When MgCdS2 (P4/mmm) is calculated with r²SCAN+rVV10, the magnetic moment is 0.00 μB/atom.